compound & space group & system & theory & computed band gap [eV] \\
\hline
(0 1 0) Mg$_{3}$Au$_{2}$Zn$_{4}$ surface & C2/m & 6.4 Å thick layer & PBEsol & 0.00 \\